{"compound": "CuGeSbTe", "space_group": "R3m, No. 160", "system": "constrained to the CuGeAsTe lattice", "method": "HSE12s", "mean density of states in a window of roughly ±0.2 eV centred on EF [states/eV per atom]": 0.086}